DFT results

clean TiN(100), reaction Ru(tmm)(CO)3 → Ru(tmm)(CO)2* + CO* (Ru(tmm)(CO)3 = tricarbonyl(trimethylenemethane)ruthenium) at a full inhibitor layer of butanal (bound by butanal → C4H7O* + ½ H2; 5.6 per nm²), less one molecule per cell,, 1.78 nm² cell
functional: r2SCAN+rVV10
Bader atomic charge of the Ti atom taking part in the reaction, at the transition state: 1.85 e
Bader atomic charge of the Ru atom taking part in the reaction, at the transition state: 0.77 e
Bader atomic charge of the C atom taking part in the reaction, at the transition state: 0.73 e

amorphous TiO$_{2}$ with 4.1 OH/nm², reaction [C5H7O2]* + MoO2Cl2 → Cl* + [C5H7O2]MoO2Cl* at a full inhibitor layer of acetylacetone (enol) (bound by Hacac + OH* → C5H7O2* + H2O; 2.0 per nm²), less one molecule per cell,, 1.46 nm² cell
functional: r2SCAN+rVV10
remark: one patch of a glass that a learned potential made
Bader atomic charge of the Ti atom taking part in the reaction, at the transition state: 2.29 e
Bader atomic charge of the O atom taking part in the reaction, at the transition state: -1.22 e
Bader atomic charge of the Mo atom taking part in the reaction, at the transition state: 2.64 e
Bader atomic charge of the Cl atom taking part in the reaction, at the transition state: -0.65 e